Q: What does PBEsol give for the tetragonal Ti-Mn-Co compound Ti₄MnCo₅ (110) surface (P4/mmm, no. 123) (8.3 Å thick film)?
A: The net spin moment is 0.48 μ_B/atom.